Zr4InGeN2 in P-6m2, (11-20) surface, 4.9 Å film | r²SCAN+SOC | electronic density of states near the Fermi level (within about 0.2 eV): 0.665 states/eV per atom
Mg-Nb-Co compound MgNbCo2 in Fm-3m, #225, (110)-oriented surface, 6.3 Å film | r²SCAN+rVV10 | electronic density of states near the Fermi level (within about 0.2 eV): 0.712 states/eV per atom | spin polarization around the Fermi energy: -23.21 % | largest single-site spin moment (m_max): 1.375 μB
strontium silver aluminum silicide (SrAgAl2Si) in Imm2, #44, (100)-oriented surface, 6.3 Å film | v2-sregTM (remark: doubtful) | electronic density of states near the Fermi level (within about 0.2 eV): 0.587 states/eV per atom
Pt-Ag compound PtAg2, film with its surfaces parallel to the (10-11) planes, about 11 Å thick ({511} on the underlying cubic axes), with Pd for the outermost Ag | PBEsol | electronic density of states near the Fermi level (within about 0.2 eV): 0.545 states/eV per atom
Sc-Zr-Zn compound ScZrZn2 in Cmcm, #63, (010)-oriented surface, 4.7 Å film | LDA | electronic density of states near the Fermi level (within about 0.2 eV): 1.516 states/eV per atom
Ta2Al3 in Fdd2, (100) surface, 4.6 Å film | r²SCAN+SOC | electronic density of states near the Fermi level (within about 0.2 eV): 0.541 states/eV per atom
Pd-Cu compound Pd3Cu, film with its surfaces parallel to the (0001) planes, about 9 Å thick | AM05 | electronic density of states near the Fermi level (within about 0.2 eV): 1.221 states/eV per atom
U-Au compound UAu2 in P6/mmm, #191, (10-10)-oriented surface, 8.3 Å film | r2SCAN (remark: not the ground state) | electronic density of states near the Fermi level (within about 0.2 eV): 0.944 states/eV per atom | spin polarization around the Fermi energy: 56.16 % | largest single-site spin moment (m_max): 3.096 μB
Ba-Sr compound Ba5Sr2 in R-3m, #166, (11-20)-oriented surface, 6.8 Å film | PBEsol | electronic density of states near the Fermi level (within about 0.2 eV): 1.333 states/eV per atom
Ti-Mo-Ir compound Ti3MoIr in Cmcm, #63, (001)-oriented surface, 6.6 Å film | r2SCAN | electronic density of states near the Fermi level (within about 0.2 eV): 0.885 states/eV per atom
lead hafnium ruthenium oxide (Pb2HfRuO6) in I4/m, #87 | PBEsol | electronic density of states near the Fermi level (within about 0.2 eV): 0.303 states/eV per atom | spin polarization around the Fermi energy: -89.43 % | largest single-site spin moment (m_max): 1.150 μB
Rh3Cu7 in C2/m | r²SCAN+SOC | electronic density of states near the Fermi level (within about 0.2 eV): 0.880 states/eV per atom
Ti-Mo compound TiMo3 in Fm-3m, #225, (110)-oriented surface, 4.4 Å film | LDA (remark: doubtful) | electronic density of states near the Fermi level (within about 0.2 eV): 1.120 states/eV per atom
Ba-Ca-Au compound Ba2CaAu in R3m, #160 | r2SCAN | electronic density of states near the Fermi level (within about 0.2 eV): 1.169 states/eV per atom | Fermi-surface average of v_F: 2.225 10⁵ m/s
LaCoAs2 in P4/nmm | HSEsol | electronic density of states near the Fermi level (within about 0.2 eV): 0.477 states/eV per atom | spin polarization around the Fermi energy: 6.14 % | largest single-site spin moment (m_max): 0.908 μB
Sc-Ag-Zn compound ScAg2Zn in P4mm, #99, (110)-oriented surface, 7.0 Å film | HSE06 | electronic density of states near the Fermi level (within about 0.2 eV): 0.516 states/eV per atom